DFT results

formula, space group, method, energy of formation [eV/atom]
MoWO6, P4/n, HSE06 hybrid DFT, -1.98